Simulation summary

With HSE, we obtain for m-phase HfO₂ (P21/c) containing scandium at 6.25% and tungsten at 3.12% of all cations (stress-free, one quasi-random Hf29Sc2WO64 cell) an average clamped static dielectric constant of 17.6, a lowest eigenvalue of the clamped static dielectric tensor of 14.5, an ε_2^S (static, ε_1^S ≤ ε_2^S ≤ ε_3^S, principal values) of 18.1 and a largest principal static ε_r at constant strain of 20.1.
Calculations on the gas-phase reaction SiH2Cl2 + HF → SiH2FCl + HCl with PBE0-D3(BJ) (remark: not checked against measurements; the barrier from the reactants' complex may be much higher) yield an enthalpy of activation, ΔH‡, at T = 298 K for a single step, with separated reactants as the zero of enthalpy of 95.9 kJ mol⁻¹ and an Eyring activation entropy of one step at 298 K and 1 bar, with separated reactants as reference of -133 J/(mol K).
With HSE, we obtain for Ru at an interstitial site (Ruᵢ) in diamond (C) (remark: a lower state may be missing; not converged with the cell's size; less sure for a partly filled d or f shell; the host's gap may be too narrow; this method missed its lab check) a (2+/+) CTL above the VBM of 1.06 eV, a (2+/+) CTL below the CBM of 4.24 eV, a (+/0) CTL above the VBM of 2.33 eV, a (+/0) CTL below the CBM of 2.97 eV, a (0/-) CTL above the VBM of 3.62 eV and a (0/-) CTL below the CBM of 1.68 eV.
Calculations on the reaction Zr(NMe2)4 → C8H23N4Zr* + H* (by C-H scission; Zr(NMe2)4 = tetrakis(dimethylamido)zirconium) at a full inhibitor layer of aniline (bound by aniline → C6H6N* + ½ H2; 2.0 per nm²) on bare W(110) surface (1.48 nm² cell) with optB88-vdW//r2SCAN+rVV10 (remark: not checked against measurements; its electronic state is in doubt) yield a transition-state energy relative to the adsorbed state of 0.64 eV.
With PBEsol (partly with r2SCAN force constants) + T-matrix and Boltzmann transport, we obtain for B at an interstitial site (Bᵢ) in InP (charge +1, no free-carrier scattering, 1e20 defects/cm³) (remark: the same calculation in r2SCAN missed its lab check on dopants that give free carriers; the defect's scattering is probably a little low) a κ_L at 200 K of 24.3 W/m·K, a κ_L at 400 K of 13.5 W/m·K and a κ_L at 600 K of 9.31 W/m·K.
Calculations on L12 ScPd3 in Pm-3m with PBEsol + Boltzmann transport with electron-phonon scattering (remark: the same calculation in r2SCAN missed its lab check) yield a phonon contribution to the electrical resistivity at 295 K of 11.4 μΩ·cm and a λ_mfp at 295 K, from ρλ/ρ_e-ph of 9.77 nm.
Calculations on NiCp2 adsorbed on hydroxylated monoclinic ZrO2(-111), with 4.5 bridging OH per nm² (coverage 0.75 per nm², intact) with ωB97M-V//r2SCAN+rVV10 (remark: not checked against measurements) yield an electronic adsorption energy ΔE_ads, exothermic negative of -0.96 eV.
Calculations on a surface O atom (bonded to 5 Al; 2.2 Å below the adsorbate-free surface's top heavy atom; one of 2 alike) beside reacted AlHMe2 (split into CH3Al (on O), H (on Al) and CH3 (on Al)) on bare α-Al₂O₃ (0001) substrate (coverage 0.73 per nm²) with r2SCAN+rVV10 (remark: other products may be lower) yield a smallest bonded O–Al distance of 1.86 Å and a max. O-Al bond distance of 2.12 Å.